When NF3 adsorbed on the clean anatase TiO2(101) surface (intact molecule, surface coverage 0.86 nm^-2) is calculated with r2SCAN+rVV10 (remark: at best metastable, as a reacted form is lower in r2SCAN+rVV10), the shortest N(adsorbate)-Ti(surface) bond length is 2.52 Å and the largest Δr(F–N) upon adsorption is -0.018 Å.
We ran rev-vdW-DF2 on (3-aminopropyl)triethoxysilane adsorbed on bare TiN(100) (intact molecule, surface coverage 0.56 nm^-2) and found that its shortest N(adsorbate)-Ti(surface) bond length is 2.30 Å.